Simulation summary

Zr2Ni2InSb in I-42d, No. 122; r2SCAN + spin-orbit coupling (remark: The undoped crystal's own electrons and holes change the coefficient by 10 μV/K or more up to 10¹⁹ per cm³ at 600 K and up to 10²⁰ at 900 K, and the second set's often at heavier doping and lower temperature too. Those values, of which some even have their sign reversed, hang on the gap, and on giving electrons and holes the same relaxation time. HSE06 gives these bands a gap of 0.58 eV); undoped electrical conductivity over relaxation time at 300 K 7.3e-05 ×10¹⁸ per Ω m s; undoped electrical conductivity over relaxation time at 600 K 0.067 ×10¹⁸ per Ω m s; undoped electrical conductivity over relaxation time at 900 K 0.78 ×10¹⁸ per Ω m s
Ga2S3 in Cm, No. 8; r2SCAN+rVV10 and r2SCAN; 44 component of the elastic stiffness tensor in Voigt notation 14.9 GPa; 55 component of the elastic stiffness tensor in Voigt notation 14.7 GPa; 66 component of the elastic stiffness tensor in Voigt notation 27.6 GPa; 15 component of the elastic stiffness tensor in Voigt notation -1.7 GPa; 25 component of the elastic stiffness tensor in Voigt notation -2.4 GPa; 35 component of the elastic stiffness tensor in Voigt notation 6.4 GPa
BaCdAs2O7 in P-1; r2SCAN; Frohlich constant for electrons 2.64; electron-polaron binding energy E_b 111 meV; electron polaron effective mass 0.70 mₑ; hole polaron coupling constant (Froehlich alpha) 7.68; average LO phonon energy 40 meV
SrAg2SnSe4 in I222; r2SCAN+rVV10; average phonon frequency ⟨ω⟩ 113 cm^-1; Debye temp. (from avg. phonon frequency) 216 K; largest phonon DOS gap 33 cm^-1; phonon zero-point energy E_ZP 20.9 meV atom⁻¹; c_v at 298 K 0.262 J/g·K
GaAlSb2 in I-42d; r2SCAN+rVV10; Δa/a (%) per 1% ΔV/V 0.34; axial strain ε_c (%) at a volume strain of 1% 0.33
BaBiVO5 in P-1; HSE06; clamped-ion dielectric permittivity ε(∞) 3.80; refr. index 1.95; optical anisotropy Δn 0.188; reflectance R (hν < E_g) 0.104; electronic polarizability volume 15.9 Å³ per formula unit
La2ZnSe4 in Fd-3m, No. 227; r2SCAN+rVV10 and r2SCAN; position of the strongest infrared absorption band 118 cm^-1; infrared intensity I_IR of the strongest IR-active phonon 1036 km/mol; total IR intensity 2153 km/mol; wavenumber of the highest-lying longitudinal polar phonon 215 cm^-1
Ag2Ga2Se3S in C2, No. 5, conduction electrons; r2SCAN + spin-orbit coupling; S at carrier concentration 1e+18 cm⁻³ and T = 600 K -324 μV/K; S at carrier concentration 1e+19 cm⁻³ and T = 600 K -148 μV/K; S at carrier concentration 1e+20 cm⁻³ and T = 600 K -47 μV/K